Computed values

| Crystal | Space group | Method | Remark | Result |
|---|---|---|---|---|
| orthorhombic Mg2NiN2 | Fmmm, no. 69 | SevenNet-l3i5 (machine-learned potential) | - | Debye temperature from elastic wave velocities 499.6 K |
| tetragonal ZrTiPt | P4/nmm, no. 129 | BLYP | - | cell volume per atom 19.0 Å^3/atom |
| Mo5Pt3 | Cmmm | HSE | without LO-TO splitting | highest Γ-point phonon frequency 243 cm⁻¹ |
| rhombohedral KIrSe2 | R3m, no. 160 | PET-OMat-S (machine-learned potential) | - | single-crystal elastic constant C44 22.21 GPa; Poisson's ratio (Voigt–Reuss–Hill average) 0.263; polycrystalline longitudinal sound velocity 3.738 km/s; vt (polycrystal) 2.121 km/s; Debye temperature from elastic wave velocities 244.6 K |